Calculated properties

compound  symmetry  system  method  result
OsPTe  P21/c, monoclinic  -  r2SCAN+rVV10  atomic volume 18.7 Å^3/atom
ordered Cd0.5Zn0.5Sb2  P21/c, monoclinic  temperature: 300  Boltzmann equation in PET-MAD, on a structure that the potential relaxed and DFT didn't  relative coherence contribution to the lattice thermal conductivity at 300 K (BTE, machine-learned potential) 2.31 %; relative contribution of four-phonon processes to the scattering of heat-carrying modes at 300 K, from the Boltzmann transport equation with a machine-learned potential 10.7 %; cutoff MFP giving half of the total lattice thermal conductivity at 300 K by the BTE with a machine-learned force field 156.9 nm; MLIP lattice thermal conductivity in the a direction at 300 K from the phonon BTE 4.34 W/m·K; lattice contribution to the thermal conductivity along b at 300 K (Boltzmann transport, ML interatomic potential) 4.23 W/m·K; lattice thermal conductivity along [001] at 300 K obtained by solving the BTE with MLIP force constants 5.42 W/m·K
Li4B3C5  P63/mmc, hexagonal  -  r2SCAN  modulus of elasticity in shear 151 GPa; modulus of elasticity in tension 351 GPa
PtOs3YbSb12  R-3, rhombohedral  (10-11) facet  r2SCAN  surface energy 1.11 J m⁻²